Compound	Symmetry	System	Functional	∫(ρ↑ − ρ↓) dV over the atom's Voronoi cell [electrons]
monoclinic hafnium(IV) oxide	P21/c, #14	Lu-Cu pair (Lu_{Hf}–Cu_{i}), charge +1, spin 1/2, about C1 symmetry, nucleus: Hf with 7 O at 2.05 to 2.20 Å and 1 Cu at 2.55 Å, 2.55 Å from the atom with the most spin	r2SCAN on HSE06 geometries	-0.005
4H-carborundum	-	C-Sc pair (C_{Si}–Sc_{Si}), 4H polytype, charge 0, spin 1/2, on the hexagonal site of Si and the quasi-cubic site of Si, about Cs symmetry, nucleus: C with 4 Si at 1.88 to 1.89 Å, 2.93 Å from the atom with the most spin	r2SCAN on HSE06 geometries	0.038